First-principles data

formula, system, method, remark, "EB(O 1s) (adsorbate-free surface E_vac = 0, calibrated to one experimental line) [eV]", XPS chemical shift of O 1s from the substrate component [eV]
"SiO2(101) (α-cristobalite, single SiOH: 4.9 nm⁻²)", "surface O atom (bonded to Si, and to Hf of the adsorbate; 0.3 Å below the adsorbate-free surface's top heavy atom) beside the adsorbed product of the step O-Hf(NEtMe)3* + N2H4 → O-Hf(NEtMe)2(NHNH2)* + HNEtMe (earlier: Hf(NEtMe)4 binds at O-H and loses NEtMe as HNEtMe), 0.61 nm⁻² coverage", HSE06 ΔSCF on r2SCAN+rVV10 geometries, "its lab check passed, but had no case like this; the product may have lower forms", 536.52, -1.43